DFT results

Calculations on WTiO5 (Pmn2_1) ((100) plane strained biaxially by +1.5%) with PBE yield an electron effective mass of 0.81 electron masses.
With rSCAN, we obtain for Zr2Pb4Sb2O13 (Imm2) ([100] axis strained by -3.6%, remaining dimensions unchanged) an electron effective mass of 0.35 electron masses.
With r2SCAN, we obtain for MnO2 (P42nm) (+0.5% uniaxial strain along [110]) an electron effective mass of 1.31 electron masses.
Calculations on SnGeSeS3 (P1) (-1.5% uniaxial strain along [001]) with PBE yield an electron effective mass of 0.32 electron masses.
With PBE, we obtain for Ti2Ba3O7 (Fmm2) ((001) plane strained biaxially by +1%) an electron effective mass of 0.89 electron masses.
Calculations on Hg2FI (I4mm) with rev-vdW-DF2 yield an electron effective mass of 0.64 electron masses.
With GFN1-xTB (tight binding), we obtain for tungsten sulfoselenide (WSeS) (P-6m2) ((0001) plane strained biaxially by -1.2%) an electron effective mass of 0.74 electron masses.
Calculations on arsenopyrite (iron sulfarsenide) ((100) plane strained biaxially by -3%) with LDA (remark: doubtful) yield an electron effective mass of 2.33 electron masses.
With PBEsol, we obtain for SnSiO4 (F-43m) an electron effective mass of 0.47 electron masses.
Calculations on Ti2ZrSr3O9 (Cmmm) (-2.25% (001) biaxial strain, out-of-plane dimension fixed) with LDA yield an electron effective mass of 0.55 electron masses.
Calculations on Ba3HfSn2O9 (P4/mmm) with SCAN yield an electron effective mass of 0.27 electron masses.
Calculations on MoWSeTe3 (P3m1) ((0001) plane strained biaxially by +1%) with rev-vdW-DF2 (remark: doubtful) yield an electron effective mass of 0.81 electron masses.
With PBE+D3, we obtain for Bi2Sb2Se3Te3 (R3m) (-1% uniaxial strain along [1-100]) (remark: doubtful: the gap is so narrow that the bands may be inverted) an electron effective mass of 0.17 electron masses.
With LDA, we obtain for Al3Ga3WO12 (R3) (remark: doubtful) an electron effective mass of 5.16 electron masses.
Calculations on SnGeSe2 (P2_1/m) with PBE+SOC (remark: doubtful) yield an electron effective mass of 0.21 electron masses.
With PBE, we obtain for HZO (HfZrO4) (Cmmm) (remark: doubtful) an electron effective mass of 0.89 electron masses.
With r2SCAN, we obtain for AlGaAsSb (R3m) (remark: doubtful) an electron effective mass of 0.23 electron masses.
With PBEsol, we obtain for Al2SiGeO7 (Cm) an electron effective mass of 0.44 electron masses.
Calculations on YGa2Al3N6 (P3m1) (+3% biaxial strain in the (11-20) plane) with PW91 yield an electron effective mass of 0.21 electron masses.
Calculations on FeBi2ScO6 (R3) ((0001) plane strained biaxially by +2%) with LDA (remark: not the ground state; doubtful) yield an electron effective mass of 3.34 electron masses.
With PBE, we obtain for Bi7Cs3Se12 (Cm) an electron effective mass of 0.21 electron masses.
With revPBE, we obtain for BiAl3O6 (R3) an electron effective mass of 0.61 electron masses.
Calculations on a sheet of GeSe (+1.6% uniaxial strain in its plane, at right angles to a shortest lattice vector) with PBEsol (remark: doubtful: the k-points may have missed a band edge, or a crossing of bands) yield an electron effective mass of 0.31 electron masses.
With AM05, we obtain for LuYLa2O6 (P3m1) (-0.5% [0001] uniaxial strain) an electron effective mass of 1.04 electron masses.